Simulation summary

* slab model of the monoclinic HfO₂ (1̄11) surface (P21/c, free-standing, 6 cation layers), Be-doped at the slab center, 1 Be on Hf sites and 1 oxygen vacancy per 44 Å², unpassivated: PBEsol on r2SCAN+rVV10 geometries (remark: not checked against measurements) solution energy (taking up wurtzite BeO and giving off monoclinic HfO2) 3.066 eV per Be, size of the change in the vacuum-level discontinuity caused by doping 0.35 eV